a free-standing (100) film of 8 cation layers cut from tetragonal (P42/nmc) Hf0.5Zr0.5O2, indexed on a 3.6 × 3.6 × 5.2 Å cell, Hf and Zr in alternate planes, at +3% biaxial strain, bare by r²SCAN+rVV10 (remark: not checked against measurements; it may have no barrier to the lower form; only metastable; the k-mesh can miss a band edge) -> average ionization potential of the two surfaces 6.53 eV, mean electron affinity of the two faces 2.39 eV, theoretical energy gap (counting any surface states) 4.15 eV
a free-standing (-101) film of 5 cation layers cut from monoclinic (P21/c) HfO2, bare by one-shot HSE06 on r²SCAN+rVV10 orbitals and geometries (remark: this method missed its lab check; the k-mesh can miss a band edge) -> ionization energy from the bulk VBM averaged over both surfaces 7.87 eV
freestanding ZrO2 membrane with (100) faces and 6 cation layers, derived from the polar oIII polymorph (Pca2_1), polar axis c, 1×2 cell, bare, doped with 2 Y for Zr and 1 O vacancy per 51 Å² cell, dopants in the middle layers by one-shot HSE06 on r²SCAN+rVV10 orbitals and geometries (remark: not checked against measurements; the doped film is only metastable; the k-mesh can miss a band edge) -> ionisation energy on the higher-vacuum-level side 8.35 eV, IP (surface with the lower vacuum level) 8.01 eV, electron affinity E_ea of the termination with the higher vacuum energy 3.44 eV, electron affinity (EA) on the lower-vacuum-level side 3.10 eV, theoretical energy gap (counting any surface states) 4.91 eV
a free-standing (110) film of 2 cation layers cut from tetragonal (P42/nmc) ZrO2, indexed on a 3.6 × 3.6 × 5.2 Å cell, with 2 H2O taken up on each face per 26 Å² cell by HSE06 on r²SCAN+rVV10 geometries (remark: this method missed its lab check; sensitive to the arrangement of H; the k-mesh can miss a band edge) -> ionization energy from the bulk VBM averaged over both surfaces 6.75 eV
freestanding HfO2 membrane with (100) faces and 6 cation layers, derived from the polar oIII polymorph (Pca2_1), clean 1×2 slab, polar direction c, 1 V_O and 2 substitutional Y on Hf sites per 51 Å² cell, dopants in cation layer 2 (surface = 1) by one-shot HSE06 on r²SCAN+rVV10 orbitals and geometries (remark: not checked against measurements; the k-mesh can miss a band edge) -> ionisation energy I for the face near the dopant sites 7.92 eV, ionisation potential of the surface furthest from the dopants 8.45 eV, electron affinity χ on the dopant side 2.84 eV, electron affinity E_ea of the film face away from the dopants 3.37 eV, theoretical energy gap (counting any surface states) 5.08 eV
self-standing TiO2(210) film of 4 cationic layers derived from the bulk brookite structure, Miller indices referred to a 9.2 × 5.4 × 5.1 Å cell, clean surface by r²SCAN+rVV10 (remark: not checked against measurements; the k-mesh can miss a band edge) -> average ionization potential of the two surfaces 7.56 eV, mean electron affinity of the two faces 4.83 eV, theoretical energy gap (counting any surface states) 2.73 eV
freestanding (10-10)-oriented film of wurtzite ZnO (P63mc, 6 cation layers thick), (2×1) surface cell of 34 Å², 1 H2O adsorbed per side by r²SCAN+rVV10 (remark: the same calculation in HSE06 missed its lab check; sensitive to the arrangement of H; the k-mesh can miss a band edge) -> ionization energy from the bulk VBM averaged over both surfaces 5.91 eV
free-standing rutile (P42/mnm) SnO2(001) slab with 3 cation layers, nothing adsorbed on either face by HSE06 on r²SCAN+rVV10 geometries (remark: this method missed its lab check; the k-mesh can miss a band edge) -> ionization energy from the bulk VBM averaged over both surfaces 7.70 eV
freestanding (01-12)-oriented α-Al2O3 (corundum structure, R-3c) film 5 cation layers thick, Miller indices referred to a 4.8 × 4.8 × 13.0 Å cell, clean surface by r²SCAN+rVV10 (remark: not checked against measurements; the k-mesh can miss a band edge) -> ionisation energy on the higher-vacuum-level side 7.65 eV, IP (surface with the lower vacuum level) 5.79 eV, electron affinity E_ea of the termination with the higher vacuum energy 3.63 eV, electron affinity (EA) on the lower-vacuum-level side 1.77 eV, theoretical energy gap (counting any surface states) 4.02 eV
a free-standing (101) film of 6 cation layers cut from tetragonal (P42/nmc) ZrO2, indexed on a 3.6 × 3.6 × 5.2 Å cell, bare, doped with 1 Ge for Zr per 45 Å² cell, dopants in the middle layers by r²SCAN+rVV10 (remark: not checked against measurements; the k-mesh can miss a band edge) -> ionisation energy on the higher-vacuum-level side 7.17 eV, IP (surface with the lower vacuum level) 7.14 eV, electron affinity E_ea of the termination with the higher vacuum energy 2.87 eV, electron affinity (EA) on the lower-vacuum-level side 2.84 eV, theoretical energy gap (counting any surface states) 4.29 eV
a free-standing (01-11) film of 6 cation layers cut from hexagonal (P-3m1) La2O3, indexed on a 3.9 × 3.9 × 6.1 Å cell, 2×1 cell, with 1 H2O taken up on each face per 55 Å² cell by r²SCAN+rVV10 (remark: the same calculation in HSE06 missed its lab check; sensitive to the arrangement of H; the k-mesh can miss a band edge) -> ionization energy from the bulk VBM averaged over both surfaces 5.34 eV